DFT results

ZnTe [P6_3mc]; r²SCAN; lowest Γ-point phonon frequency excluding acoustic modes (imaginary reported as negative): 26.97 cm-1
ordered Si0.5Ge0.5O2 [P1], P = 4 GPa; HSE (remark: without LO-TO splitting); highest Γ-point phonon frequency: 1132 cm-1